Computed values

CuGe2As3 (Cc)
functional: r2SCAN
shortest distance from Cu to its first shell of neighbours: 2.339 Å
longest distance from Cu to its first shell of neighbours: 2.361 Å

PtCu (C2)
functional: r2SCAN
shortest distance from Cu to its first shell of neighbours: 2.623 Å
longest distance from Cu to its first shell of neighbours: 2.762 Å

Ni2CuSe6 (C2/m)
functional: PBEsol
shortest distance from Cu to its first shell of neighbours: 2.441 Å
longest distance from Cu to its first shell of neighbours: 2.520 Å

YCuSTe (P2_1/c)
functional: HSE06
shortest distance from Cu to its first shell of neighbours: 2.298 Å
longest distance from Cu to its first shell of neighbours: 2.677 Å

AuPd2CuSn2 (P3m1), uniaxial [1-100] strain of +1%, laterally clamped
functional: r2SCAN
remark: doubtful: the cells may differ in a second way, such as a distortion that only some of them made, so their differences needn't come from the stated change
shortest distance from Cu to its first shell of neighbours: 2.706 Å

Co3Ag2Cu2 (Cm)
functional: PBEsol
shortest distance from Cu to its first shell of neighbours: 2.463 Å
longest distance from Cu to its first shell of neighbours: 3.136 Å

Ag4CuNiSn2 (Pm)
functional: r2SCAN
shortest distance from Cu to its first shell of neighbours: 2.658 Å
longest distance from Cu to its first shell of neighbours: 3.244 Å

Ag9Cu (C2/m)
functional: r2SCAN
shortest distance from Cu to its first shell of neighbours: 2.771 Å
longest distance from Cu to its first shell of neighbours: 2.916 Å

Ag2CuIn2 (C2/m)
functional: r2SCAN
shortest distance from Cu to its first shell of neighbours: 2.674 Å
longest distance from Cu to its first shell of neighbours: 2.720 Å

Co4Cu5Ni (P2/m)
functional: r2SCAN
shortest distance from Cu to its first shell of neighbours: 2.435 Å
longest distance from Cu to its first shell of neighbours: 2.571 Å

NiAgCu6 (P2/m)
functional: r2SCAN
shortest distance from Cu to its first shell of neighbours: 2.457 Å
longest distance from Cu to its first shell of neighbours: 2.677 Å